Compound & Case & Functional & Remark & Result \\
\hline
Ga-Zn-O in the amorphous phase (Ga:Zn at. ratio 1:2) & Zn atom (bonded to 4 O; 3.81 Å from the defect) at an O vacancy holding one H (charge +1; as H on metal; the missing O was bonded to 4 Zn; nearest metals Zn at 1.7 Å, Zn at 2.0 Å, Zn at 2.2 Å, Zn at 2.7 Å and Zn at 3.2 Å) & LAK on r2SCAN geometries & such values missed their lab check; a learned potential made the glass & C_Q(⁶⁷Zn) 29.5 MHz \\
amorphous In-Zn oxide (In:Zn = 1:5) & Zn atom (bonded to 4 O at 1.91 to 2.04 Å) (the lower in coupling of 2 such), defect-free, quenched sample 3 & r2SCAN with semicore states & such values missed their lab check; a learned potential made the glass & C_Q(⁶⁷Zn) 22.2 MHz \\
Ga-Zn-O in the amorphous phase (Ga:Zn at. ratio 1:5) & Zn atom (bonded to 4 O; 3.48 Å from the defect) at an O vacancy (charge +2; the missing O was bonded to 1 Ga and 2 Zn; nearest metals Zn at 1.8 Å, Zn at 1.8 Å, Ga at 2.9 Å, Zn at 3.1 Å and Zn at 3.5 Å) & LAK on r2SCAN geometries & such values missed their lab check; a learned potential made the glass & C_Q(⁶⁷Zn) 20.0 MHz \\
Ga-Zn-O in the amorphous phase (Ga:Zn at. ratio 2:1) & Zn atom (bonded to 4 O; 3.25 Å from the defect) at an O vacancy (charge 0; the missing O was bonded to 3 Ga; nearest metals Ga at 1.4 Å, Ga at 1.9 Å, Ga at 2.7 Å, Zn at 3.2 Å and Ga at 3.5 Å) & LAK on r2SCAN geometries & such values missed their lab check; a learned potential made the glass & C_Q(⁶⁷Zn) 13.1 MHz \\
amorphous phase of In-Ga-Zn-O with 1:3:6 cation stoichiometry & Zn atom (bonded to 4 O; 3.07 Å from the defect) at an O vacancy holding one H (charge -1; as H on metal; the missing O was bonded to 1 In, 1 Ga and 2 Zn; nearest metals Zn at 1.6 Å, Zn at 1.8 Å, Ga at 2.2 Å, In at 2.3 Å and Zn at 2.6 Å) & DFT (r2SCAN) & such values missed their lab check; a learned potential made the glass; it may ionize in a larger cell; metals trap two of the electrons, and in HSE06 such forms are almost never as stable as charge +1 & C_Q(⁶⁷Zn) 14.0 MHz; electric-field-gradient (EFG) asymmetry η 0.57 \\
amorphous In-Zn oxide (In:Zn = 1:2) & Zn atom (with a share of the trapped electrons; neighbours O at 1.90, 1.93, 1.96 and 2.20 Å; nearest metal Zn at 2.92 Å; 2.23 Å from the defect) at an O vacancy (charge 0; the missing O was bonded to 2 In and 2 Zn; nearest metals Zn at 2.1 Å, Zn at 2.2 Å, In at 2.3 Å, In at 2.6 Å and Zn at 3.3 Å) & LAK on r2SCAN geometries & such values missed their lab check; a learned potential made the glass & C_Q(⁶⁷Zn) 33.1 MHz; electric-field-gradient (EFG) asymmetry η 0.25 \\
amorphous phase of In-Ga-Zn-O with 2:1:3 cation stoichiometry & Zn atom (bonded to 4 O and 1 H; to 4 O without the defect; 1.86 Å from the defect) at an O vacancy holding one H (charge -1; as H on metal; the missing O was bonded to 2 In and 2 Zn; nearest metals In at 1.4 Å, In at 2.3 Å, Zn at 2.4 Å, Zn at 3.1 Å and Zn at 3.1 Å) & DFT (r2SCAN) & such values missed their lab check; a learned potential made the glass; it may ionize in a larger cell; metals trap two of the electrons, and in HSE06 such forms are almost never as stable as charge +1 & C_Q(⁶⁷Zn) -17.9 MHz; electric-field-gradient (EFG) asymmetry η 0.87 \\
amorphous Ga-Zn oxide (Ga:Zn = 1:1) & Zn atom (bonded to 3 O; to 4 O without the defect; 1.79 Å from the defect) at an O vacancy (charge 0; the missing O was bonded to 1 Ga and 2 Zn; nearest metals Ga at 1.5 Å, Zn at 1.6 Å, Zn at 1.8 Å, Zn at 2.9 Å and Zn at 3.8 Å) & LAK on r2SCAN geometries & such values missed their lab check; a learned potential made the glass & C_Q(⁶⁷Zn) -24.1 MHz \\
amorphous phase of In-Ga-Zn-O with 3:2:1 cation stoichiometry & Zn atom (bonded to 4 O; 3.57 Å from the defect) at interstitial H (charge -1; as H on metal; nearest metals In at 1.8 Å, In at 2.2 Å, Ga at 3.0 Å, Zn at 3.6 Å and In at 3.7 Å) & DFT (r2SCAN) & such values missed their lab check; a learned potential made the glass; usually not the lowest form at this charge; includes a lasting rearrangement of the glass & C_Q(⁶⁷Zn) 20.9 MHz; electric-field-gradient (EFG) asymmetry η 0.71 \\
In-Zn-O in the amorphous phase (In:Zn at. ratio 1:3) & Zn atom (bonded to 4 O; 3.87 Å from the defect) at an O vacancy (charge 0; the missing O was bonded to 1 In and 3 Zn; nearest metals In at 1.7 Å, Zn at 1.8 Å, Zn at 2.1 Å, Zn at 2.5 Å and In at 3.3 Å) & HSE06 on r2SCAN geometries & such values missed their lab check; a learned potential made the glass; it may ionize in a larger cell; the sign means little, as η is near 1 & C_Q(⁶⁷Zn) -26.7 MHz \\